Calculated properties

| crystal | symmetry | functional | splitting of the top two valence bands [eV] |
|---|---|---|---|
| monoclinic CdAl2SiO6 | #15 | r²SCAN | 0.00 |